Calculated properties

Pb5S2Se3 (space group I4/mmm), +3% biaxial strain in the (001) plane / PET-OMAD-S (machine-learned potential) / volume: 28.9 Å³/atom
YRuGa (space group P-62m) / HISS / volume: 18.2 Å³/atom